DFT results

When an O atom (bonded to 2 In and 1 Ga; 2.80 Å from the defect) at an O vacancy (charge +2; the missing O was bonded to 1 In, 1 Ga and 1 Zn; nearest metals Zn at 2.2 Å, Ga at 2.5 Å, In at 2.7 Å, Ga at 3.2 Å and In at 3.4 Å) in a-InGaZnO4 model prepared by cooling at 3 K/ps is calculated with r²SCAN (remark: such values missed their lab check; a learned potential made the glass), the electric quadrupole coupling constant C_Q of the O-17 nucleus is 4.13 MHz and the ηQ is 0.68.